DFT (LDA) run on ScHfIrCo in F-43m, (110) surface, 9.0 Å film finished: density of states within about 0.2 eV of the Fermi level = 0.658 states/eV per atom, spin polarisation near the Fermi level = -2.78 %, largest spin moment on one atom = 0.163 μB
HISS run on SrLaAgSTe2 in Cmcm, (010) surface, 21.6 Å film finished: theoretical band gap = 2.04 eV
SevenNet-l3i5 (machine-learned potential) run on orthorhombic Mo6W5Ta in Immm, (0 0 1) face, 13.4 Å thick film finished: surface energy = 3.00 J/m²
DFT-r2SCAN run on Sc8TeSe3 in Amm2 finished: theoretical band gap = 0.00 eV
HSE06+D3(BJ) run on monoclinic CuSO3 in C2/m, neutral Cu self-interstitial, 30 atoms per supercell, pure elements as reference (remark: doubtful: it includes the strain energy of another functional's geometry) finished: formation energy = 1.65 eV
DFT-HSE06 run on cubic Zn2HfMg in Fm-3m, (1 1 0) face, 6.9 Å thick film finished: theoretical band gap = 0.00 eV
DFT-HSE06 run on WMoSSe3 in P21/m, sheet, 2 layers finished: theoretical band gap = 1.74 eV
WC run on monoclinic Al6GaAg2 in C2/m, (1 0 0) face, 8.5 Å thick film finished: density of states within about 0.2 eV of the Fermi level = 0.389 states/eV per atom
DFT-PBEsol run on rhombohedral NiRh4Si2 in R-3m finished: lowest optical phonon at the zone centre (negative if imaginary) = 141.9 cm⁻¹
vdW-DF3-opt2 run on Ga3Al2N2Sb3 in Cm, (010) surface, 5.7 Å film finished: theoretical band gap = 0.62 eV
DFT-HSE06 run on monoclinic SnPb5S5Te in Cm, neutral Pb-site vacancy (site 1 of 5), supercell of 36 atoms finished: theoretical widest gap near the Fermi level = 1.540 eV, theoretical gap between filled and empty levels = 1.540 eV
DFT-r2SCAN run on trigonal SnPt3Sc2 in P-3m1, (10-10) face, 8.0 Å thick film finished: density of states within about 0.2 eV of the Fermi level = 0.511 states/eV per atom
DFT-PBEsol run on PdTl2Br6 in Fm-3m finished: bulk modulus = 22 GPa
DFT-PBEsol run on CeN in Fm-3m, (110) surface, 5.3 Å film finished: work function = 2.25 eV
vdW-DF run on hexagonal In3Pd2PtY3 in P-62m, (10-10) face, 19.7 Å thick film finished: work function = 2.94 eV
DFT-HSE06 run on monoclinic Hg2Cd3Se2Te3 in Cm, (0 1 0) face, 4.5 Å thick film finished: theoretical band gap = 2.32 eV
DFT-r2SCAN run on tetragonal Sn2ScLa9 in P4/mmm, Al substitutional on Sn, 1 of 4 replaced finished: density of states within about 0.4 eV of the Fermi level = 1.263 states/eV per atom
DFT-r2SCAN run on monoclinic Ni2MnRhSe8 in C2/m (remark: not the ground state) finished: magnetic moment = 0.24 μB per atom
DFT-HSE06 run on monoclinic PtSn3S6Te2 in Cm, Al substitutional on Sn (next to 4 S and 2 Te), 1 of 12 replaced finished: theoretical widest gap near the Fermi level = 0.299 eV, theoretical gap between filled and empty levels = 0.000 eV
HISS run on orthorhombic KCO2H in Cmcm, (1 0 0) face, 5.8 Å thick film finished: electron affinity = 1.32 eV
PET-OMat-S (machine-learned potential) run on tetragonal Ga3In in P4mm, Mg substitutional on In, 1 of 8 replaced (remark: doubtful: it relaxed to a cell whose proportions differ from the given one's by over 8%) finished: substitution energy = -0.57 eV
DFT-PBEsol run on orthorhombic AlMnF5 in Cmcm, Li substitutional on Mn, 1 of 6 replaced finished: theoretical widest gap near the Fermi level = 2.188 eV, theoretical gap between filled and empty levels = 0.000 eV
DFT-PBEsol run on rhombohedral ZrYP2 in R-3m, (10-10) face, 5.5 Å thick film finished: surface energy = 2.05 J/m²
DFT-PBEsol run on tetragonal AlZn5Ag2 in I4/mmm, neutral Ag-on-Al antisite, 32 atoms per supercell, pure elements as reference finished: formation energy = -0.37 eV
SevenNet-0 (machine-learned potential) run on monoclinic Ga2LaAg3O6 in C2/m finished: elastic Debye temperature = 307.9 K
MS0 run on tetragonal Zn4CsAs3 in P4/mmm, neutral As-site vacancy (4-fold site), 32 atoms per supercell, pure elements as reference (remark: doubtful: it includes the strain energy of another functional's geometry) finished: formation energy = 1.91 eV
r2SCAN+SOC run on blue gold (In2Au), Ga substitutional on In, 1 of 16 replaced (remark: doubtful) finished: density of states within about 0.4 eV of the Fermi level = 0.295 states/eV per atom
DFT-HSE06 run on orthorhombic RuNbP in Pnma finished: theoretical band gap = 0.00 eV
r2SCAN+rVV10 run on Sn3Sb6Te11Se in Cm finished: formation energy = -0.18 eV per atom
DFT-PBEsol run on cubic Co4Cr5Mn3Ge4 in P-43m (remark: doubtful) finished: formation energy = -0.14 eV per atom
PET-OMat-S (machine-learned potential) run on orthorhombic VCaO3, (1 0 0) face, 8.0 Å thick film finished: surface energy = 0.91 J/m²
rev-vdW-DF2 run on V3PtN in C2/m, (100) surface, 17.6 Å film finished: density of states within about 0.2 eV of the Fermi level = 0.878 states/eV per atom